r²SCAN gives Al3 Ca3 Zn8 [Immm, no. 71] a bulk modulus of 65 GPa.

r²SCAN predicts that NbGeH [P-6m2] has a shear modulus of 110 GPa and an elastic modulus of 271 GPa.